slab model of the orthorhombic Pca21 HfO2 (010) surface (free-standing, 4 cation layers), polar axis c, with 2 × (O replaced by 2 F) on each face per 26 Å² cell; one-shot HSE06 on r²SCAN+rVV10 orbitals and geometries (remark: not checked against measurements; it may have no barrier to the lower form; only metastable; the k-mesh can miss a band edge); χ (from bulk CBM, face with higher E_vac): 4.58 eV; electron affinity measured from the bulk EC to the lower of the two surface vacuum levels: 2.27 eV
slab model of the orthorhombic Pca21 Hf0.5Zr0.5O2 (111) surface (free-standing, 3 cation layers), polar axis c, Hf and Zr in alternate planes, with 1 × (OH⁻ added on the positive face and H⁺ added on the negative face) per 45 Å² cell; one-shot HSE06 on r²SCAN+rVV10 orbitals and geometries (remark: not checked against measurements; sensitive to the arrangement of H; the k-mesh can miss a band edge); electron affinity (EA) based on the bulk conduction band edge, on the face with positive polarisation charge: 1.95 eV; bulk-referenced electron affinity (negative polarization face): 1.53 eV
m-ZrO2 (001) slab in vacuum (P21/c, 6 cation layers), with 1 NH3 taken up on each face per 27 Å² cell; HSE06 on r²SCAN+rVV10 geometries (remark: not checked against measurements; sensitive to the arrangement of H; the k-mesh can miss a band edge); electron affinity from the bulk CBM, averaged over both surfaces: 1.99 eV